First-principles data

When the elementary step N₂O* → N₂* + O* on Cl-covered Mo(110) with 8.9 preadsorbed Cl atoms per nm² (periodic surface cell of 1.12 square nanometres) is calculated with harmonic transition-state theory on rev-vdW-DF2 (remark: this method missed its lab check on clean surfaces' barriers; the layer rearranges into a higher form than its reference, and a lower one may exist; the barrier may be far too high, as the path may not begin at the reactant's lowest pose), the log10 of the backward rate constant in s⁻¹ (300 °C, per site at unit coverages) is -18.7.

When the reaction SiH2F2* → SiHF2* + H* on Rh(211) is calculated with harmonic transition-state theory on rev-vdW-DF2 (remark: this method missed its lab check on barriers; it probably has a faster way to split; no saddle, as the path falls straight to the products; a reactant or product has no intact minimum; further bonds break past the saddle), the log10 of the backward rate constant in s⁻¹ (300 °C, per site at unit coverages) is 13.1.